r²SCAN+U run on Cs₂NpO₂Br₄ (space group C2/m) finished: abs(m_spin) on Np (SOC) = 0.76 μ_B, total spin moment M_spin with spin–orbit coupling (SOC) = 0.93 μB per formula unit
r²SCAN+U run on Tl2NiHfO6 (space group R3) finished: abs(m_spin) on Ni (SOC) = 1.72 μ_B
r²SCAN+U run on LiPbMoF₆ (space group P3̄1c) finished: abs(m_spin) on Mo (SOC) = 1.75 μ_B, total spin moment M_spin with spin–orbit coupling (SOC) = 3.00 μB per formula unit
r²SCAN+rVV10 run on Fr₄VS₄ (space group P4₂/nmc) finished: abs(m_spin) on V (SOC) = 0.88 μ_B, total spin moment M_spin with spin–orbit coupling (SOC) = 1.00 μB per formula unit
r²SCAN+U run on Mn₂ZrWO₈ (space group Cmmm) finished: abs(m_spin) on Mn (SOC) = 3.36 μ_B
r²SCAN+U run on FePaAsO₅ (space group C2/c) finished: abs(m_spin) on Fe (SOC) = 3.27 μ_B
r²SCAN+rVV10 run on TlMnSbTe₃ (space group P2₁/m) finished: abs(m_spin) on Mn (SOC) = 4.26 μ_B
r2SCAN run on CrAu4Zn3 (space group R-3m) finished: abs(m_spin) on Cr (SOC) = 3.70 μ_B
r2SCAN run on V₂WAl (space group P4/mmm) finished: abs(m_spin) on V (SOC) = 1.07 μ_B
r2SCAN run on Ni₂IrPt (space group P4/mmm) finished: abs(m_spin) on Ni (SOC) = 0.75 μ_B
r2SCAN run on Am₂PN₄ (space group Pnma) finished: abs(m_spin) on N (SOC) = 0.16 μ_B, total spin moment M_spin with spin–orbit coupling (SOC) = 10.67 μB per formula unit
r2SCAN run on RbPu(CO3)2 (space group C2/c) finished: abs(m_spin) on Pu (SOC) = 4.30 μ_B